Computed values

r2SCAN predicts that a (11-20) slab of CoNi3Pt [R3m] (d_slab = 7.7 Å) has a calculated band gap of 0.00 eV.
optB88-vdW gives a (101) slab of AuHf2Rh2 [P4/mbm] (d_slab = 10.3 Å) a work function of 3.65 eV.
PBEsol+D3 predicts that AlOSr3 [Pm-3m] has a formation energy of -1.22 eV per atom.
r2SCAN predicts that an Ag dopant on an In site (Ag_{In}) (11-fold site) in In5PtZr [P4/mmm] (1 out of 20) has a lattice constant a of 4.605 Å, a lattice constant c of 7.266 Å, a mean distance from the doped site to its 11 nearest neighbours of 3.059 Å and a change in volume per atom of -0.845 %.
HSE12 gives LaPb [I4_1/amd] a calculated band gap of 0.00 eV.
PBEsol predicts that a neutral Ge-on-Si antisite defect (Ge_{Si}) (site 8 of 8) in CGeSi2 [Cm] (relative to the pure elements, supercell of 48 atoms) (remark: doubtful: the cell isn't fully relaxed) has a formation energy of 0.48 eV.
PBEsol gives a (101) slab of FeIr4Ru4 [I4/mmm] (d_slab = 3.4 Å) a work function of 4.97 eV.
PET-OMat-S (machine-learned potential) gives MgTi [P4/nmm] a volume of 19.7 Å³ per atom.